Simulation summary

We ran BEEF-vdW on V2Sr3Se7 in I4/mmm (under an applied pressure of 4.5 GPa) and found that its density of states N(E) averaged over approximately E_F ± 0.4 eV is 0.599 states/eV per atom, its spin polarisation near the Fermi level is 68.67 % and its maximum local spin moment is 1.190 Bohr magnetons.